DFT results

IrMn in P4/mmm, +2.4% biaxial strain in the (001) plane; SCAN; density of states within about 0.4 eV of the Fermi level 1.012 states/eV per atom; largest spin moment on one atom 3.119 μB; energy relative to the unstrained cell 14.82 meV/atom; mean in-plane stress, positive in tension 7.354 GPa
Cu3S2Se in P3m1; PBE; density of states within about 0.4 eV of the Fermi level 0.795 states/eV per atom
Zr4GeSb7 in Pm, (001) plane strained biaxially by +0.8%; r²SCAN; density of states within about 0.4 eV of the Fermi level 0.278 states/eV per atom; energy relative to the unstrained cell 1.805 meV/atom; mean in-plane stress, positive in tension 1.528 GPa
TiCrAlC in P3m1; BLYP; density of states within about 0.4 eV of the Fermi level 0.636 states/eV per atom
MnSeTe in P2_1/c, [001] axis strained uniaxially by +2.4%; LAK; density of states within about 0.4 eV of the Fermi level 0.504 states/eV per atom; spin polarisation near the Fermi level 10.90 %; largest spin moment on one atom 3.994 μB
VSnS4 in P-3m1; LDA; density of states within about 0.4 eV of the Fermi level 0.418 states/eV per atom; spin polarisation near the Fermi level 72.38 %; largest spin moment on one atom 1.317 μB
NbTi2MoS8 in P-6m2, +1.6% uniaxial strain along [11-20]; PBE+D3(BJ); density of states within about 0.4 eV of the Fermi level 0.409 states/eV per atom; energy relative to the unstrained cell 2.064 meV/atom; uniaxial stress, positive in tension 2.413 GPa
HfNbTi2O8 in Pmmm, (001) plane strained biaxially by -2.4%; optB88-vdW; density of states within about 0.4 eV of the Fermi level 0.381 states/eV per atom
Ga4Al2N3P3 in Cm, (100) plane strained biaxially by -1.5%; PBEsol; density of states within about 0.4 eV of the Fermi level 0.030 states/eV per atom; energy relative to the unstrained cell 4.413 meV/atom; mean in-plane stress, positive in tension -3.071 GPa
HfTi2VO8 in Cmmm; PBEsol (remark: doubtful: the average over energy may be far from the value at the Fermi level itself, and can even change the other way); density of states within about 0.4 eV of the Fermi level 0.269 states/eV per atom; spin polarisation near the Fermi level 92.51 %
Ba2Sr2Sn3Si5 in Cm; PBE+SOC; density of states within about 0.4 eV of the Fermi level 0.212 states/eV per atom
TiVO4 in P2_1/c, -1.5% (001) biaxial strain, out-of-plane dimension fixed; PBEsol; density of states within about 0.4 eV of the Fermi level 0.441 states/eV per atom; spin polarisation near the Fermi level 74.64 %; largest spin moment on one atom 0.898 μB; energy relative to the unstrained cell 8.204 meV/atom; mean in-plane stress, positive in tension -8.531 GPa
TaSiC2 in P3m1, 25% unlike-species pairs, P3m1 ordering; LAK; density of states within about 0.4 eV of the Fermi level 0.207 states/eV per atom
WMo3Te8 in Pm, at 2 GPa; PBE+D3(BJ); density of states within about 0.4 eV of the Fermi level 0.352 states/eV per atom
MgAg in P3m1; PBEsol (remark: doubtful); density of states within about 0.4 eV of the Fermi level 0.319 states/eV per atom
Ti2HfO5 in Cm, (001) plane strained biaxially by +2.4%; PBE; density of states within about 0.4 eV of the Fermi level 0.413 states/eV per atom
W2TiVO8 in Immm, (001) plane strained biaxially by -1.2%; LDA+U (remark: not the ground state); density of states within about 0.4 eV of the Fermi level 0.257 states/eV per atom; spin polarisation near the Fermi level 0.77 %; largest spin moment on one atom 1.886 μB
Chevrel-phase Mo6PbS8, (0001) plane strained biaxially by +3%; GFN1-xTB (tight binding); density of states within about 0.4 eV of the Fermi level 0.645 states/eV per atom; energy relative to the unstrained cell 15.80 meV/atom; mean in-plane stress, positive in tension 3.889 GPa
Co3NiSi8 in C2/m; RPBE; density of states within about 0.4 eV of the Fermi level 0.268 states/eV per atom
AgCu3O8 in Amm2; PBE+D3; density of states within about 0.4 eV of the Fermi level 0.493 states/eV per atom
Ta6Co7 in R-3m, +2.25% [11-20]/[1-100] shear strain; PBEsol; density of states within about 0.4 eV of the Fermi level 1.117 states/eV per atom; energy relative to the unstrained cell 2.711 meV/atom; shear stress 2.941 GPa
HfZrTa2O8 in C222; PBEsol (remark: doubtful); density of states within about 0.4 eV of the Fermi level 0.458 states/eV per atom
NbWAl10 in P312, +3% (0001) biaxial strain, out-of-plane dimension fixed; PW91 (remark: doubtful); density of states within about 0.4 eV of the Fermi level 0.311 states/eV per atom
Fe2PtNi9 in P4/mmm; vdW-DF-C09; density of states within about 0.4 eV of the Fermi level 1.063 states/eV per atom; spin polarisation near the Fermi level -49.15 %; largest spin moment on one atom 2.725 μB
HfZr2Ti3N6 in C2/m; PBEsol; density of states within about 0.4 eV of the Fermi level 0.414 states/eV per atom
ScTaNi2Ga2 in Pmc2_1; PBEsol; density of states within about 0.4 eV of the Fermi level 0.694 states/eV per atom
NbW6MoPt4 in Pm, (010) plane strained biaxially by +1%; PBEsol; density of states within about 0.4 eV of the Fermi level 0.709 states/eV per atom; energy relative to the unstrained cell 4.800 meV/atom; mean in-plane stress, positive in tension 4.913 GPa
NbAl5 in R-3c; PW91 (remark: doubtful: the average over energy may be far from the value at the Fermi level itself, and can even change the other way); density of states within about 0.4 eV of the Fermi level 0.295 states/eV per atom
Nb3WO8 in C2/m; TPSS (remark: doubtful: the average over energy may be far from the value at the Fermi level itself, and can even change the other way); density of states within about 0.4 eV of the Fermi level 0.440 states/eV per atom
In5GaSb6 in C2/m, at p = 1 GPa; PBEsol (remark: doubtful); density of states within about 0.4 eV of the Fermi level 0.534 states/eV per atom
Co4NiSi10 in R-3m; LDA; density of states within about 0.4 eV of the Fermi level 0.301 states/eV per atom
TiPt3Al8 in C222; LDA; density of states within about 0.4 eV of the Fermi level 0.484 states/eV per atom